compound; case; theory; remark; result
diamond (carbon); silicon interstitial (Siᵢ), neutral defect with 2 unpaired electrons; HSE06 (partly with r2SCAN force constants) + T-matrix and Boltzmann transport; "the same calculation in r2SCAN missed its lab check; leaves out scattering by the defect's spin or reorientation; from a small supercell, whose images affect the defect strongly"; "lattice thermal conductivity at 300 K (1e17 defects/cm³) 2590 W/(m K); lattice thermal conductivity at 300 K (1e18 defects/cm³) 2380 W/(m K); lattice thermal conductivity at 300 K (1e19 defects/cm³) 1540 W/(m K); lattice thermal conductivity at 300 K (1e20 defects/cm³) 617 W/(m K)"
the reaction Pt(CH2)(CH3)(cod)* → Pt(CH3)(cod)* + CH2* on Si-terminated PtSi(011) (axes b < a < c); cod: 1,5-cyclooctadiene; rev-vdW-DF2; -; "Pt-C distance in the transition state (breaking bond) 3.59 Å; magnitude of the transition state's imaginary frequency (rigid slab) 90 cm-1; net Bader charge on the adsorbate in the transition state -1.60 e; zero-point correction to the forward barrier -0.06 eV"